{"compound": "Rb2Pd3HfS6", "space_group": "Fmmm", "method": "DFT (r2SCAN)", "calculated spin-orbit-corrected direct band-gap energy [eV]": 1.50}
{"compound": "Hg₄SiSe₆", "space_group": "Cc, #9", "method": "r2SCAN+rVV10", "calculated spin-orbit-corrected direct band-gap energy [eV]": 0.26}